| formula | space group | functional | nearest neighbours (Tl–Se) [Å] | nearest neighbours (Tl–Br) [Å] |
|---|---|---|---|---|
| Tl8Se3Br2 | #12 | r²SCAN+rVV10 | 2.98 | 3.00 |